Q: What does LDA give for SrTiO3 perovskite ((110) film, 0% biaxial epitaxial strain, Cm phase, apc ≤ bpc) (remark: not checked against measurements; its symmetry isn't settled)?
A: The lattice constant a is 3.841 Å, the lattice constant b is 3.870 Å, the lattice constant c is 3.854 Å, the volume per formula unit is 57.28 Å³, the mean bond angle at the anions that join octahedra is 171.7 degrees and the largest deviation of a cell angle from 90° is 0.1 degrees.

Task: estimate the PBEsol result for a rutile-type TiO2–SiO2 superlattice with (100) interfaces (1 and 1 cation planes in turn, stress-free, space group Cmmm, the ideal rutile cell's axes) (remark: not checked against measurements).
Answer: lattice constant a 4.431 Å, lattice constant b 4.431 Å, lattice constant c 2.783 Å, volume per formula unit 27.32 Å³ and largest deviation of a cell angle from 90° 0.5 degrees

Task: estimate the r²SCAN+rVV10 result for Zn-doped polar orthorhombic ZrO2 (Pca2₁) with Zn on 3.12% of cation sites and charge-compensating vacancies on 1.56% of O sites (film orientation (111), +2% biaxial strain, Zr31ZnO63 simulation cell, one quasi-random structure) (remark: not checked against measurements).
Answer: lattice constant a 5.319 Å, lattice constant b 5.100 Å and lattice constant c 5.122 Å

Q: What does r²SCAN+rVV10 give for anatase TiO2 with 1 Lu for Ti and 1 F for O in 8 formula units (lowest arrangement found, stress-free, space group Cmm2, the ideal anatase cell's axes a ≤ b) (remark: not checked against measurements)?
A: The lattice constant a is 3.778 Å, the lattice constant b is 3.821 Å, the lattice constant c is 9.889 Å and the volume per formula unit is 35.69 Å³.

Q: What does r²SCAN+rVV10 give for layered hexagonal Al0.75Sc0.25N, held flat, with Ge substituted on 6.25% of cation sites and 2.08% of cation sites left vacant for charge compensation (stress-free, Al32Sc12Ge3N48 SQS supercell, one configuration) (remark: not checked against measurements)?
A: The lattice constant a is 3.394 Å and the lattice constant c is 4.276 Å.

Task: estimate the PBEsol result for rutile-type TiO2 (stress-free, space group I212121, the ideal rutile cell's axes a ≤ b) (remark: its symmetry isn't settled).
Answer: lattice constant a 4.593 Å, lattice constant b 4.593 Å, lattice constant c 2.939 Å and volume per formula unit 31.00 Å³

Task: estimate the r2SCAN result for wurtzite ZnO with Mg on 33.3% of the cation sites ((0001) film at +1% biaxial strain, one quasi-random Zn32Mg16O48 cell) (remark: not checked against measurements).
Answer: lattice constant a 3.279 Å and lattice constant c 5.115 Å

Task: estimate the r2SCAN result for Sc-doped polar orthorhombic HfO2 (Pca2₁) with Sc on 12.5% of cation sites and charge-compensating vacancies on 3.12% of O sites (stress-free, Hf28Sc4O62 SQS supercell, one configuration) (remark: not checked against measurements).
Answer: lattice constant a 5.220 Å, lattice constant b 5.041 Å and lattice constant c 5.070 Å

Task: estimate the HSE06 result for polar orthorhombic HfO2 (space group Pca2_1) with 3.12% of the cations replaced by La and 3.12% by Nb (stress-free, Hf30LaNbO64 SQS supercell, one configuration) (remark: not checked against measurements).
Answer: lattice constant a 5.262 Å, lattice constant b 5.051 Å and lattice constant c 5.079 Å

Task: estimate the r2SCAN result for Al0.75Sc0.25N:Ga (16.7 cat%), layered hexagonal structure with the layers fixed flat (in-plane lattice fixed to that of wurtzite (0001) at -3% biaxial strain, one Al28Sc12Ga8N48 special quasirandom structure) (remark: not checked against measurements).
Answer: lattice constant a 3.134 Å and lattice constant c 5.029 Å

Q: What does r²SCAN+rVV10 give for Be-alloyed rock-salt MgO containing 2 Be in place of Mg per 16 formula units (single quasirandom P1 structure, (001) thin film at a biaxial misfit strain of -1%, pseudocubic lattice parameters a ≤ b) (remark: not checked against measurements)?
A: The lattice constant a is 4.122 Å, the lattice constant b is 4.137 Å, the lattice constant c is 4.190 Å, the volume per formula unit is 17.86 Å³ and the largest deviation of a cell angle from 90° is 0.6 degrees.

Q: What does r2SCAN give for Sc-substituted wurtzite AlN (8.33% cation-site substitution) (film orientation (0001), 0% biaxial strain, Al44Sc4N48 simulation cell, one quasi-random structure) (remark: not checked against measurements)?
A: The lattice constant a is 3.145 Å and the lattice constant c is 4.995 Å.